Simulation summary

1. CoSi2 [Fm-3m], interstitial Pt: PBEsol on r²SCAN geometries (remark: not checked against measurements; it pushes an atom of Co off its site) dissolution energy of Pt, referenced to bulk Pt -0.57 eV
2. OsAl [#221], point defect Fᵢ, most stable site, F next to 2 Al and 2 Os, F taken from HF with release of H2: r2SCAN meta-GGA (remark: not checked against measurements) solution energy without ZPE correction 3.97 eV, ZPE-corrected solution energy 3.92 eV
3. copper dialuminide [#140], O bound to the Cu vacancy, O next to 4 Al, including the vacancy's formation, O taken from O2 gas, removed Cu referred to the pure element: r²SCAN+rVV10 on rescaled r²SCAN geometries (remark: not checked against measurements) solution energy without ZPE correction -3.07 eV, energy of solution corrected for zero-point vibrations using r2SCAN frequencies -3.05 eV
4. OSG (SiCOH) with a Si-CH₂-Si to Si-O-Si ratio of 1:3 (Si₃₂C₁₆O₄₈H₃₂ cell), one H2 molecule, at one cell's lowest site, centred 2.55 Å from the nearest atom of the undisturbed glass, closest contact H to H 2.56 Å: PBE0-D3(BJ) on r²SCAN+rVV10 geometries (remark: not checked against measurements; the glass is a bond-switching model) insertion energy (from the gas phase, negative when bound) -0.14 eV
5. RuAl [Pm-3m], Sn on Ru's site, rich limits set by the pure elements or spontaneous vacancies, ignoring other compounds: PBEsol on r²SCAN geometries (remark: not checked against measurements; may not be converged with the cell's size) solution energy of Sn under Ru-rich conditions, relative to bulk Sn 1.15 eV, solution energy of Sn under Al-rich conditions, relative to bulk Sn -0.10 eV
6. H-containing amorphous SiOCN (11 at.% H, simulated as Si₄₀O₄₀N₁₈C₁₀H₁₄), one HF molecule, at one cell's lowest site, centred 2.15 Å from the nearest atom of the undisturbed glass, closest contact H to O 1.58 Å: PBE0-D3(BJ) on r²SCAN+rVV10 geometries (remark: not checked against measurements; the glass is a bond-switching model; for the intact gas, which may also react with the glass) insertion energy (from the gas phase, negative when bound) -0.58 eV
7. tungsten mononitride [#221], point defect Li_{W}: RPBE on r²SCAN geometries (remark: not checked against measurements) defect formation energy of dissolved Li, chemical potentials fixed by bulk Li and bulk W 1.39 eV
8. Ti2N [P42/mnm], Ta on Ti's site, rich limits set by the pure elements or spontaneous vacancies, ignoring other compounds: RPBE on r²SCAN geometries (remark: not checked against measurements) solution energy of Ta under Ti-rich conditions, relative to bulk Ta 0.64 eV, solution energy of Ta under N-rich conditions, relative to bulk Ta -1.14 eV
9. non-crystalline SiO₂ of normal mass density from a bond-switching simulation, one CH4 molecule, at one cell's lowest site, centred 3.25 Å from the nearest atom of the undisturbed glass, closest contact H to O 2.41 Å: rev-vdW-DF2 on r²SCAN+rVV10 geometries (remark: not checked against measurements; the glass is a bond-switching model) insertion energy (from the gas phase, negative when bound) -0.26 eV
10. Mo2C [Pbcn], Cu on Mo's site: r2SCAN meta-GGA (remark: not checked against measurements) defect formation energy of dissolved Cu, chemical potentials fixed by bulk Cu and bulk Mo 1.65 eV
11. amorphous SiCN:H with a hydrogen content of 39 at.% (simulation cell Si₃₆N₂₂C₂₈H₅₄), one He atom, at one cell's lowest site, centred 2.45 Å from the nearest atom of the undisturbed glass, closest contact He to H 2.53 Å: r²SCAN on r²SCAN+rVV10 geometries (remark: not checked against measurements; the glass is a bond-switching model) insertion energy (from the gas phase, negative when bound) 0.02 eV
12. a-SiC:H (42 at.% H, Si₄₀C₄₄H₆₀), one CO molecule, at one cell's lowest site, centred 2.3 Å from the nearest atom of the undisturbed glass, closest contact C to H 2.46 Å: PBE0-D3(BJ) on r²SCAN+rVV10 geometries (remark: not checked against measurements; the glass is a bond-switching model; for the intact gas, which may also react with the glass) insertion energy (from the gas phase, negative when bound) -0.09 eV
13. tantalum disilicide [#180], point defect Ti_{Si}, rich limits set by the pure elements or spontaneous vacancies, ignoring other compounds: RPBE on r²SCAN geometries (remark: not checked against measurements) solution energy of Ti under Ta-rich conditions, relative to bulk Ti 0.21 eV, solution energy of Ti under Si-rich conditions, relative to bulk Ti 0.88 eV
14. a-SiOₓ, x = 1.75, with a single Li interstitial, charge +1, Fermi level at mid-gap, mean over cells' lowest sites: HSE06 on r²SCAN geometries (remark: not checked against measurements; the glass is a bond-switching model) formation energy with μ_Li set to the energy of an isolated Li atom -2.63 eV
15. TiAlN₂ [#141], point defect Si_{Ti}, an ordered alloy: RPBE on r²SCAN geometries (remark: not checked against measurements) defect formation energy of dissolved Si, chemical potentials fixed by bulk Si and bulk Ti 3.12 eV
16. tantalum hemicarbide [#164], point defect W_{Ta}, rich limits set by the pure elements or spontaneous vacancies, ignoring other compounds: optB86b-vdW on r²SCAN geometries (remark: not checked against measurements) solution energy of W under Ta-rich conditions, relative to bulk W 0.79 eV, solution energy of W under C-rich conditions, relative to bulk W -0.21 eV